Simulation summary

barium orthogermanate (space group P2_1/c), small hole polaron by DFT-r2SCAN -> self-trapping energy EST 0.92 eV, Et − Ev 2.40 eV, lattice deformation energy 1.48 eV
MgCd4S5 (space group R3m), small electron polaron by r2SCAN+rVV10 (remark: no self-trapped carrier was found) -> self-trapping energy EST 0.00 eV
indium monotelluride (space group R3m), small electron polaron by r2SCAN+rVV10 (remark: no self-trapped carrier was found) -> self-trapping energy EST 0.00 eV
Ag3Sn2Ge3P6 (space group I-43m), self-trapped hole by DFT-r2SCAN (remark: no self-trapped carrier was found) -> self-trapping energy EST 0.00 eV
3R-molybdenum ditelluride, small electron polaron by r2SCAN+rVV10 (remark: no self-trapped carrier was found) -> self-trapping energy EST 0.00 eV
HP2-silicon disulfide, small hole polaron by DFT-r2SCAN -> self-trapping energy EST 0.19 eV, Et − Ev 0.87 eV, lattice deformation energy 0.68 eV
Y4N2S3 (space group Pnnm), small hole polaron by DFT-r2SCAN -> self-trapping energy EST 0.10 eV, Et − Ev 0.60 eV, lattice deformation energy 0.50 eV
antiperovskite Ca3BiN (space group Pm-3m), self-trapped electron by DFT-r2SCAN (remark: no self-trapped carrier was found) -> self-trapping energy EST 0.00 eV
Ag2Ga2Se3S (space group C2), small hole polaron by DFT-r2SCAN (remark: no self-trapped carrier was found) -> self-trapping energy EST 0.00 eV
alpha-zinc metaphosphate, small hole polaron by DFT-r2SCAN -> self-trapping energy EST 0.80 eV, Et − Ev 2.39 eV, lattice deformation energy 1.59 eV, activation energy for hopping 0.28 eV
RbNaZn2P2 (space group P-3m1), small hole polaron by DFT-r2SCAN (remark: no self-trapped carrier was found) -> self-trapping energy EST 0.00 eV
BaY2Te4 (space group Pnma), self-trapped hole by r2SCAN+rVV10 (remark: no self-trapped carrier was found) -> self-trapping energy EST 0.00 eV
AgGaSiSe4 (space group I-4), small hole polaron by r2SCAN+rVV10 (remark: no self-trapped carrier was found) -> self-trapping energy EST 0.00 eV
NaCa2IO6 (space group P2_1/c), small hole polaron by DFT-r2SCAN -> self-trapping energy EST 0.91 eV, Et − Ev 2.36 eV, lattice deformation energy 1.45 eV
IrSb2 (space group P2_1/c), small hole polaron by DFT-r2SCAN (remark: no self-trapped carrier was found) -> self-trapping energy EST 0.00 eV
lanthanum silver oxysulfide (space group P4/nmm), small hole polaron by DFT-r2SCAN (remark: The perfect crystal gains by a distortion that a defect or a carrier set off in another calculation, so it is probably unstable at 0 K, and these numbers are for the undistorted form; no self-trapped carrier was found) -> self-trapping energy EST 0.00 eV
barium copper sulfur fluoride (space group P4/nmm), small hole polaron by DFT-r2SCAN (remark: no self-trapped carrier was found) -> self-trapping energy EST 0.00 eV
β-LiAsSe2, small hole polaron by DFT-r2SCAN (remark: no self-trapped carrier was found) -> self-trapping energy EST 0.00 eV
BiSiTe3 (space group P-31m), small electron polaron by r2SCAN+rVV10 (remark: no self-trapped carrier was found) -> self-trapping energy EST 0.00 eV
Sr4SbAsO (space group I4mm), self-trapped electron by r2SCAN+rVV10 (remark: no self-trapped carrier was found) -> self-trapping energy EST 0.00 eV
CdZnTe2 (space group P3m1), small electron polaron by r2SCAN+rVV10 (remark: no self-trapped carrier was found) -> self-trapping energy EST 0.00 eV
K2(OH)Br (space group P2_1/m), small hole polaron by DFT-r2SCAN -> self-trapping energy EST 0.96 eV, Et − Ev 2.20 eV, lattice deformation energy 1.24 eV, activation energy for hopping 0.29 eV
Cd2ZnTe2Se (space group Cmc2_1), small hole polaron by r2SCAN+rVV10 (remark: no self-trapped carrier was found) -> self-trapping energy EST 0.00 eV
AgCu2NbSe4 (space group P-42m), small electron polaron by r2SCAN+rVV10 (remark: no self-trapped carrier was found) -> self-trapping energy EST 0.00 eV